monoclinic Bi3LaO8 (space group Cm), +4.5% biaxial (100) strain at constant perpendicular cell length
functional: PBEsol
effective mass of electrons: 1.79 m0

Bi5SbSeTe8, two-dimensional structure, biaxial in-plane strain ε = -2%
functional: PBEsol
effective mass of electrons: 0.10 m0